First-principles data

Crystal & Space group & Case & Functional & Remark & Result \\
\hline
GaAs & F-43m & ordered alloy formed by replacing 1 out of every 8 Ga atoms with Si, neutral Ga7SiAs8 supercell, space group F-43m & r2SCAN & good to about 1 Å³ & (V_alloy − V_host) per Si atom 1.7 Å3 \\
a-Al2O3 on a-InGa3Zn2O8 & - & Ga atom (bonded to 3 O at 2.00 to 2.21 Å; 1.8 Å from the defect's centre; 0.9 Å into the amorphous Al2O3 from the interface) at an O vacancy (charge 0; 1.9 Å into the amorphous Al2O3 from the interface) in a stack & r2SCAN ΔSCF on HSE06 geometries & atoms' shifts narrowly missed their lab check; one small model of the interface; includes this model's interface dipole & Ga 2p CLS vs. mean BE inside defect-free a-InGa3Zn2O8 -0.47 eV \\
polar orthorhombic Hf0.5Zr0.5O2(111) thin film (space group Pca2_1) with iridium (111) top and bottom electrodes shorted together & - & 6 cation planes thick, ordered alloy, fcc Ir strained to fit the film, abrupt single-domain model, polarization counted from cubic fluorite, with 1/2 O removed for each outermost cation at its top interface, polarized away from the top interface, planes counted from the interface that the polarization points away from & r2SCAN+rVV10 & not checked against measurements & cation–anion polar displacement along the film normal in cation plane 2 0.17 Å; cation–anion polar displacement along the film normal in cation plane 3 0.18 Å; cation–anion polar displacement along the film normal in cation plane 4 0.18 Å; cation–anion polar displacement along the film normal in cation plane 5 0.18 Å; cation–anion polar displacement along the film normal in cation plane 6 0.24 Å \\
bare α-quartz SiO2(0001), closed by siloxane bridges & - & reaction Sn(NMe2)4 → Sn(NMe2)3* + NMe2* (dissociative adsorption), A = 1.44 nm² per surface cell & r2SCAN+rVV10 & not checked against measurements; another bond may react more easily; may be largely strain & energy of the product relative to the separated reactants 2.74 eV \\
clean Al(111) & - & ordered monolayer of the sulfonic acid C12H26O3S (R-SO3H → RSO3* + ½ H2, R = dodecyl), 1-molecule cell, 4.84 molecules/nm² & rev-vdW-DF2 & not checked against measurements; a thicker slab binds a little more weakly & monolayer formation energy per molecule from the uncoated substrate and the vapor (negative values favorable) -2.92 eV; area-normalised energy of reaction between the uncoated substrate and the vapour (negative when exothermic) -14.1 eV/nm² \\
SiH3CH3(ads) → CH3(ads) + SiH3(ads) on Mo3Si(110) (Si termination, Cl precoverage 8.9 nm⁻²) & - & in-plane cell area 1.35 nm² & harmonic transition-state theory on rev-vdW-DF2 & this method missed its lab check on clean surfaces' barriers; the layer rearranges into a higher form than its reference, and a lower one may exist & log10(k1/s⁻¹), forward step, T = 200 °C -21.0; log10(k1/s⁻¹), forward step, T = 300 °C -15.8; log10(k1/s⁻¹), forward step, T = 400 °C -12.1; log10(k_rev/s⁻¹) at 300 °C, per site at unit coverages 0.8; log10 of the unblocked reaction probability per gas-surface encounter at 300 °C (no blocking by the layer) -28.9 \\
Si vacancy (V_Si) near the SiO2/4H-SiC(1-100) interface & - & 0.2 Å into 4H-SiC from interface 2, site bonded to 3 C + 1 O & HSE06 & one site in one model; one charge is only metastable; this method missed its lab check & Franck–Condon level for -2 → -3 above the valence band top of 4H-SiC 3.55 eV; structural relaxation energy after vertical charging, q = -2 to q = -3 0.40 eV; Franck–Condon level for -3 → -2 above the valence band top of 4H-SiC 2.65 eV; structural relaxation energy after vertical charging, q = -3 to q = -2 0.50 eV; ΔQ between the relaxed geometries of charge states -2 and -3 2.2 amu^½ Å \\
Ru(0001) with 1 ML of H in fcc sites & - & C atom (in C8H23N2Si; bonded to 3 H and C; 3.9 Å above the adsorbate-free surface's top heavy atom; one of 2 alike) of reacted SiH2(NEt2)2 (turned into C8H23N2Si (with H from the slab, on Ru)), coverage 0.63 × 10¹⁴ cm⁻² & PBEsol ΔSCF on r2SCAN+rVV10 geometries & not checked against measurements; other products may be lower; the hole is probably overscreened in this small cell & core-level C 1s binding-energy shift (relative to C bonded to 3 H and C in gaseous SiH2(NEt2)2, after adding the adsorbate-free surface's work function) -0.33 eV \\
cubic diamond (C) & - & point defect Mo_C, charge +1, spin 1/2, about C2v symmetry, nucleus: Mo with 12 C at 1.85 to 2.57 Å, part of the defect and with the most spin & PBEsol on HSE06 geometries & - & Voronoi atomic spin population ρ 0.713 electrons \\
AlN & - & Li_Al-Ge_Al associate, charge 0, spin 1/2, about Cs symmetry, nucleus: Al with 4 N at 1.87 to 1.90 Å, 1.89 Å from the atom with the most spin & HSE06 & - & ²⁷Al quadrupolar coupling constant 4.57 MHz; asymmetry of the EFG tensor 0.19; Voronoi atomic spin population ρ -0.001 electrons; s-orbital spin population in the atom's PAW sphere -0.003 electrons; p-orbital spin population in the atom's PAW sphere -0.005 electrons; integrated d spin density inside the atomic PAW sphere 0.004 electrons \\
NiSi2 & Fm-3m & point defect Zn_Si, chemical potentials bounded by the elemental phases or spontaneous vacancy formation, competing compounds not considered & r2SCAN & not checked against measurements & dissolution energy of Zn from bulk Zn (Ni-rich) -0.78 eV; dissolution energy of Zn from bulk Zn (Si-rich) -0.61 eV \\
reaction Ti(N(CH3)2)4(g) + 6 Al(CH3)2Cl(g) + 5/2 H2(g) → Al3Ti(s) + 3 Al(CH3)Cl2(g) + 4 CH3NCH2(g) + 9 CH4(g) & - & - & RPBE//rev-vdW-DF2 & this method missed its lab check, putting depositions too far uphill & reaction energy without zero-point or thermal corrections -1.78 eV; ΔG_rxn (200 °C, each gas at 1 bar) -4.92 eV; ΔG_rxn (300 °C, each gas at 1 bar) -5.58 eV; ΔG_rxn (400 °C, each gas at 1 bar) -6.23 eV \\
Cu & Fm-3m & random substitution of copper by nickel, 5.8 defects per 100 lattice sites, static lattice, directionally averaged & PBEsol + Kubo-Greenwood & - & ρ0 4.2 micro-ohm cm; residual electrical resistivity normalized by defect concentration 0.73 μΩ cm per % of sites \\
ordered GeSe0.25S0.75 & P-1 & point defect Br_Se, ordered alloy & r2SCAN+rVV10 with HSE06 band edges & may be too deep; only probably shallow; this method missed its lab check & transition level ε(0/+) measured from the VBM 1.58 eV; transition level ε(0/+) measured down from the CBM 0.03 eV \\
a-InZnO (In:Zn = 1:3) & - & O atom (neighbours Zn at 1.96 Å (which has 4 O), Zn at 2.05 Å (4 O), Zn at 2.09 Å (4 O), In at 2.16 Å (6 O)), defect-free quenched configuration #6, spectral broadening 1 eV, measured ZnO peak used as the energy calibration standard & LAK with a full core hole on r2SCAN geometries & not checked against measurements; a learned potential made the glass & O K-edge σ_abs at peak 1 of 3 1.14 Mb; O K-edge absorption cross section at the 2nd of 3 peaks 0.55 Mb; O K-edge XAS peak height (absolute cross section, 3rd of 3 peaks) 0.49 Mb \\
ZrSiO4 & I41/amd & point defect Va_Si, net spin moment: 0 μB for charge -2, 1 μB for charge -3, metastable defect configuration for charge -2 & HISS + one-dimensional multiphonon theory with HSE06 coupling & one charge is never the lowest (negative U); a lower electronic state was found; one vibration describes it poorly; near or past the s-wave limit, so it only shows fast capture; such values missed their lab check badly, and real capture can be far faster & direct multiphonon hole capture cross-section at 300 K, charge state -3 2.3e-13 cm² \\